Calculated properties

| Formula | Case | Theory | Remark | Result |
|---|---|---|---|---|
| interstitial H near the amorphous SiO2/β-Ga2O3(-201) interface | 0.1 Å into the β-Ga2O3 from interface 2, bonded to 1 O at charge +1, bonded to 1 Ga at charge -1, Fermi level at the VBM of β-Ga2O3, against H2 molecules | r2SCAN | one site in one model; the H stays a proton, with its electrons on the stack's own atoms; not checked against measurements | ΔEf, charge state 0 1.14 eV |
| an O vacancy near the interface of SiO2 on the polar faces of 4H-SiC (model 3) | 5.3 Å into the amorphous SiO2 from interface 1, the Si face, (0001), of 4H-SiC against SiO2, at a site bonded to 2 Si, Fermi level at the VBM of 4H-SiC, against O2 molecules | HISS | one site in one model; not converged with the cell's size; not checked against measurements | ΔEf, charge state +2 3.59 eV |
| Ni(CH2CHCH2)Cp adsorbed on Al/Ni-terminated NiAl(110) precovered with 22.4 Ni per nm² | surface cell area 0.94 nm² | RPBE//rev-vdW-DF2 | the same calculation in rev-vdW-DF2 missed its lab check on clean surfaces | energy of formation relative to gaseous CpNi(C3H5) -1.62 eV |
| SiH2I adsorbed on Co/Si-terminated CoSi(100) precovered with 20.5 Co per nm² | 1.17 nm² cell | r2SCAN+rVV10//rev-vdW-DF2 | the same calculation in rev-vdW-DF2 missed its lab check on clean surfaces; the energy of spin polarization is rev-vdW-DF2's; an adsorbed state may be short-lived; the slab's lower magnetic state isn't used | energy of formation from SiH4(g), HI(g) and H2(g) -3.81 eV |
| atomic Ni adsorbed on Si-terminated NiSi2(111) precovered with 5.2 Cl per nm² | 1.15 nm² cell | r2SCAN+rVV10//rev-vdW-DF2 | the same calculation in rev-vdW-DF2 missed its lab check on clean surfaces | ΔEf (reference: Ni(s)) -0.55 eV; ΔΔE_ads vs. clean surface (positive = weaker binding) -0.26 eV |
| fluorine interstitial defect in a-Ga-Zn-O, Ga/Zn = 2/1 | site where it relaxes to a fluoride ion in the -1 charge state, F coordinated to Zn (1.97 Å) and Ga (2.09 Å), Fermi level at the CBM, relative to ½F2 | HSE06 (relaxed in HSE06) | a learned potential made the glass; not checked against measurements; one site in one model; includes a lasting rearrangement of the glass | ΔEf (charge -1) -3.56 eV |
| V_O defect in the vicinity of the interface between Al2O3 and the Ga-terminated (001) surface of GaAs | 0.1 Å into the amorphous Al2O3 from interface 2, the lower cation-terminated (001) face of GaAs against Al2O3, at a site bonded to 1 Al + 2 Ga, Fermi level at the VBM of GaAs, against O2 molecules | HISS | one site in one model; a lower structure may be missing; not checked against measurements | ΔEf, charge state +2 3.78 eV |
| OH* on Si-terminated PtSi(011) (b < a < c) at a preadsorbed O coverage of 7.6 nm⁻² | surface cell area 1.58 nm² | optB88-vdW//rev-vdW-DF2 | the same calculation in rev-vdW-DF2 missed its lab check on clean surfaces; the surface itself rearranges; the layer rearranges into a lower form than its reference; may include a further rebuilding of the surface | formation energy (reference species: H2O(g), H2(g)) -1.25 eV; ΔΔE_ads vs. clean surface (positive = weaker binding) 0.27 eV |
| CH3O adsorbed on F-precovered Rh(111) with 11.9 F atoms per nm² | surface cell area 1.01 nm² | r2SCAN+rVV10//rev-vdW-DF2 | the same calculation in rev-vdW-DF2 missed its lab check on clean surfaces; the slab's lower magnetic state isn't used | energy of formation from CH4(g), H2O(g) and H2(g) 1.05 eV; ΔΔE_ads vs. clean surface (positive = weaker binding) 0.25 eV |
| SiH2I adsorbed on Si-terminated CoSi2(111) precovered with 3.6 CO per nm² | 1.12 nm² cell | optB88-vdW//rev-vdW-DF2 | the same calculation in rev-vdW-DF2 missed its lab check on clean surfaces | energy of formation from SiH4(g), HI(g) and H2(g) -1.45 eV; ΔΔE_ads vs. clean surface (positive = weaker binding) 0.32 eV |
| Al(N(CH3)2)(Me-amd) adsorbed on Al/Ru-terminated RuAl(110) | Me-amd: N,N'-dimethylacetamidinate | rev-vdW-DF2 | this method missed its lab check | formation energy taking Al(s), CH4(g), NH3(g) and H2(g) as the reference states 2.48 eV |
| OH adspecies on the Al termination of Ni2Al3(10-11) | - | rev-vdW-DF2 | this method missed its lab check | formation energy (reference species: H2O(g), H2(g)) -1.84 eV |